Simulation summary

formula, case, method, remark, transition level above valence band of amorphous InGaZnO4 (+2/0) [eV], transition level below conduction band of amorphous InGaZnO4 (+2/0) [eV], transition level above valence band of amorphous SiO2 (+2/0) [eV], transition level below conduction band of amorphous SiO2 (+2/0) [eV]
N on O's site near the interface of amorphous SiO2 on amorphous InGaZnO4, "5.5 Å into the amorphous SiO2 from interface 1, at a site bonded to 2 Si", HSE06, one site in one model; not converged with the cell's size; this method missed its lab check, 1.36, 1.27, 2.10, 5.37